Computed values

- SiH2Cl2 adsorbed on Rh(211): rev-vdW-DF2 (remark: this method missed its lab check on binding energies) free energy of adsorption with harmonic vibrational contributions at 200 °C and 10 Pa 0.32 eV, free energy of adsorption with harmonic vibrational contributions at 300 °C and 10 Pa 0.56 eV, free energy of adsorption with harmonic vibrational contributions at 400 °C and 10 Pa 0.80 eV